Formula  Space group  Case  Theory  Remark  Result
Y₄Ni₃Ga  No. 25  -  HSEsol  -  near-Fermi-level density of states (DOS, window half-width ≈ 0.4 eV) 0.597 states/eV per atom
Au₃Cu₅Sn₈  No. 164  -  SG4  -  near-Fermi-level density of states (DOS, window half-width ≈ 0.4 eV) 0.346 states/eV per atom
LaCuIn₃  No. 42  -  PBEsol+SOC  -  near-Fermi-level density of states (DOS, window half-width ≈ 0.4 eV) 0.354 states/eV per atom
Mg₅Pt₂₀Zn₁₃Sn₂  No. 79  close pair  PBEsol  -  near-Fermi-level density of states (DOS, window half-width ≈ 0.4 eV) 0.228 states/eV per atom
Hf₅Sn₃B₄N₄  No. 8  -  AM05  -  near-Fermi-level density of states (DOS, window half-width ≈ 0.4 eV) 0.257 states/eV per atom
Fe₂PtNi₅  No. 65  Ru at the Fe position, 12.5% Ru  r²SCAN  -  near-Fermi-level density of states (DOS, window half-width ≈ 0.4 eV) 0.597 states/eV per atom; spin polarization near the Fermi level -52.91 %; total spin moment per cell 40.22 μB; maximum spin magnetic moment on a single atom 3.382 μB
Ta₂VMoC₂  No. 156  neutral vanadium on the Mo site, 24-atom cell  r²SCAN+SOC  -  near-Fermi-level density of states (DOS, window half-width ≈ 0.4 eV) 0.398 states/eV per atom
NbPt₂Al₅  No. 69  -  r²SCAN  -  near-Fermi-level density of states (DOS, window half-width ≈ 0.4 eV) 0.378 states/eV per atom
Ta₅TiIn₂  No. 139  -  PBEsol  -  near-Fermi-level density of states (DOS, window half-width ≈ 0.4 eV) 0.749 states/eV per atom; excess enthalpy over a mechanical mixture of P4/mmm Ti₃In and P4/mmm Ta₃In 52.10 meV atom⁻¹
TiMo₃Se₂Te₆  No. 156  -  LDA  -  near-Fermi-level density of states (DOS, window half-width ≈ 0.4 eV) 0.305 states/eV per atom
Ti₆InSb₂  No. 189  Bi at the Sb position, 25% Bi  optB88-vdW  -  near-Fermi-level density of states (DOS, window half-width ≈ 0.4 eV) 0.852 states/eV per atom
LaY₂In  No. 119  neutral vacant La site, 36-atom cell  HSE06  -  near-Fermi-level density of states (DOS, window half-width ≈ 0.4 eV) 0.952 states/eV per atom
Sc₃CoAl₅  No. 38  Ir at the Co position, 1 in 4  r²SCAN  -  near-Fermi-level density of states (DOS, window half-width ≈ 0.4 eV) 0.477 states/eV per atom
IrNiSe4  C2/m  -  rVV10  -  near-Fermi-level density of states (DOS, window half-width ≈ 0.4 eV) 0.525 states/eV per atom
Fe₇Ir  No. 123  -  TM  -  near-Fermi-level density of states (DOS, window half-width ≈ 0.4 eV) 0.782 states/eV per atom; spin polarization near the Fermi level 22.15 %; maximum spin magnetic moment on a single atom 2.547 μB
MoVS₃Se  No. 25  -  HSE06+D3(BJ)  -  near-Fermi-level density of states (DOS, window half-width ≈ 0.4 eV) 0.340 states/eV per atom
Si₆CSn₄Ge  No. 1  -  r²SCAN+D3(BJ)-ATM  -  near-Fermi-level density of states (DOS, window half-width ≈ 0.4 eV) 0.061 states/eV per atom
δ-Al₃Ni₂  No. 164  Pd at the Al position (6-fold site), 1 in 18  mBEEF  -  near-Fermi-level density of states (DOS, window half-width ≈ 0.4 eV) 0.365 states/eV per atom
Zr6VSb2  P31m  Pb substituting for Sb, 1 in 6  r²SCAN+rVV10  -  near-Fermi-level density of states (DOS, window half-width ≈ 0.4 eV) 0.812 states/eV per atom
Ba3CaNi  R-3m  -  r²SCAN  -  near-Fermi-level density of states (DOS, window half-width ≈ 0.4 eV) 0.841 states/eV per atom
MgGa12  Im-3  neutral B interstitial, 52-atom cell  PBEsol  -  near-Fermi-level density of states (DOS, window half-width ≈ 0.4 eV) 0.395 states/eV per atom
Ir7Ga  Fm-3m  neutral Ga vacancy, 32-atom cell  r²SCAN  doubtful  near-Fermi-level density of states (DOS, window half-width ≈ 0.4 eV) 0.782 states/eV per atom
Mg₄Ag₃  No. 148  neutral Ag on the Mg site (next to 6 Ag and 2 Mg), 28-atom cell  r²SCAN  doubtful  near-Fermi-level density of states (DOS, window half-width ≈ 0.4 eV) 0.297 states/eV per atom
Ti₆Ga₂N  No. 123  neutral vacant N site, 36-atom cell  r²SCAN  -  near-Fermi-level density of states (DOS, window half-width ≈ 0.4 eV) 1.014 states/eV per atom